Calculated properties

Al₂Ba₂LaSb₄ (space group No. 12)
functional: r2SCAN+rVV10
remark: metallic, and in good metals electrons carry most of the heat
bulk over shear modulus: 2.07
longitudinal sound speed: 3.45 km/s
transverse sound speed: 1.87 km/s
mean sound speed: 2.09 km/s
Debye temperature: 194 K
minimum lattice thermal conductivity: 0.39 W/(m K)

AlGaRb₂Se₄ (space group No. 70)
functional: HSE
theoretical least direct gap: 3.30 eV
theoretical band gap with spin-orbit coupling: 3.30 eV

AsBaRh (space group No. 198)
functional: r2SCAN+rVV10
remark: metallic, and in good metals electrons carry most of the heat
bulk over shear modulus: 3.27
longitudinal sound speed: 4.00 km/s
transverse sound speed: 1.86 km/s
mean sound speed: 2.10 km/s
Debye temperature: 215 K
minimum lattice thermal conductivity: 0.51 W/(m K)

NbSSe (space group No. 160)
functional: HSE
sizes of the largest moments within atomic spheres (Nb): 0.51 μB

AgK₂P (space group No. 63)
functional: r2SCAN+rVV10
hole mass (along c): 2.5 m_e
hole mass (along b): 2.7 m_e
hole mass (along a): 5.5 m_e

Fe₂MgPd₈ (space group No. 12)
functional: r²SCAN
shear modulus: 54.4 GPa
Young's modulus: 147 GPa
Poisson ratio: 0.35
density: 10.2 g/cm³
hydrostatic bulk modulus: 161 GPa
universal anisotropy index: 1.2

LiAg(BF4)2 (space group P-3m1)
functional: r²SCAN
hole mass (in the ab plane): 34 m_e

CaLi₂O₄Si (space group No. 121)
functional: r²SCAN
quadrupole coupling size (O): 2.22 MHz
highest NQR line (O): 0.640 MHz